Computed values

Calculations on triclinic Sm3(BO3)S3 [P-1, #2] with HSE06 hybrid DFT (remark: 4f levels left out) yield a calculated minimum direct band gap of 2.37 eV and a calculated band gap in the presence of spin-orbit coupling of 2.31 eV.

With r2SCANh, we obtain for Ca3Zn3Te2O12 garnet a magnetic moment per atom of 0.0 μB per atom.

Calculations on cubic Cu2HfIn [Fm-3m, #225] with r2SCAN, for the best-conducting or the mean polarisation yield a photon energy at which the interband ε2 reaches 1 for the best-conducting or the mean polarization of 0.43 eV.

Calculations on Sr4SiP4 [P-43n] with Boltzmann equation in r2SCAN+rVV10 yield an off-diagonal fraction κOD/κL at 300 K (BTE, r2SCAN) of 11.18 %, a ratio of κL in the most conductive direction to that in the least conductive at 300 K (Boltzmann transport, r²SCAN) of 1.00, a r2SCAN BTE phonon thermal conductivity κph in the direction of poorest heat conduction at 300 K of 4.19 W m-1 K-1, an average frequency-normalised phonon linewidth at 300 K (Boltzmann transport, r2SCAN) of 2.06 % and a direction-averaged lattice thermal conductivity κL at 300 K from dispersion-corrected r2SCAN of 4.19 W m-1 K-1.